{"formula": "Sn2GeSi4C3", "sg": "Cm", "xc": "PET-MAD-S 1.6 (machine-learned potential)", "compression modulus [GPa]": 114}
{"formula": "Zr4Sn", "sg": "Imma", "xc": "HSE06", "compression modulus [GPa]": 105}